| formula | system | theory | remark | highest harmonic wavenumber of the defect's atoms, with the host held [cm-1] | Bader charge of that F [e] |
|---|---|---|---|---|---|
| F on O's site in amorphous InGaZnO4 (cooled at 3 K/ps) | charge -1, as a fluoride ion, with two electrons trapped near it, with F bonded to Zn at 1.91 Å, Zn at 2.15 Å, In at 2.45 Å | r2SCAN meta-GGA | a learned potential made the glass | 412 | -0.79 |